According to DD-PBE0 on HSE06 geometries, Mn on Al's site in wurtzite AlN (P63mc) (charge -1, spin 5/2, about C3v symmetry, nucleus: N with 3 Al at 1.84 to 1.85 Å and 1 Mn at 2.06 Å, 2.06 Å from the atom with the most spin, mean of 3 alike) has an isotropic part of the nitrogen-14 hyperfine tensor of 0.75 MHz, a ¹⁴N anisotropic hyperfine constant b (A∥ = a + 2b) of 0.23 MHz, an e²Qq/h (¹⁴N) of 0.15 MHz and a ∫(ρ↑ − ρ↓) dV over the atom's Voronoi cell of 0.071 electrons. According to HSE06, a Zn_Ga-Cd_Ga pair in GaN (charge -1, spin 1/2, about C1 symmetry, nucleus: N with 3 Ga at 1.92 to 1.93 Å and 1 Zn at 2.02 Å, 3.07 Å from the atom with the most spin) has an isotropic part of the nitrogen-14 hyperfine tensor of 11.9 MHz, a ¹⁴N anisotropic hyperfine constant b (A∥ = a + 2b) of 5.94 MHz, a ∫(ρ↑ − ρ↓) dV over the atom's Voronoi cell of 0.113 electrons, a spin-up minus spin-down s occupation in the atom's PAW sphere of 0.006 electrons and a p-orbital spin population in the atom's PAW sphere of 0.081 electrons. According to PBEsol on HSE06 geometries, a Va_N-Mg_B pair in h-BN (at the measured lattice, charge -1, spin 1/2, about Cs symmetry, nucleus: N with 3 B at 1.46 to 1.55 Å, 1.55 Å from the atom with the most spin, mean of 2 alike) has an isotropic part of the nitrogen-14 hyperfine tensor of -1.79 MHz, a ¹⁴N anisotropic hyperfine constant b (A∥ = a + 2b) of 1.21 MHz, an e²Qq/h (¹⁴N) of 1.00 MHz and a ∫(ρ↑ − ρ↓) dV over the atom's Voronoi cell of 0.021 electrons.